Calculated properties

transition-state theory on rev-vdW-DF2//r2SCAN+rVV10 (no better than guessing on published processes) predicts that the initial uptake of Hf(NO3)4 with no inhibitor on bare Cu(111) as against amorphous TiO₂ with 4.1 × 10¹⁴ OH/cm² (precursor at 10 Pa) (remark: this method missed its lab check on sticking probabilities; first steps on ideal surfaces, not a film's selectivity; one patch of a glass that a learned potential made; this approach missed its lab check on selectivity; uptake on Cu(111) may be too high) has a log10 of the ratio of the uptake rate on Cu(111) to that on TiO₂ at 150 °C of 0.6, a log10 of the ratio of the uptake rate on Cu(111) to that on TiO₂ at 250 °C of 1.0 and a log10 of the ratio of the uptake rate on Cu(111) to that on TiO₂ at 350 °C of 1.6.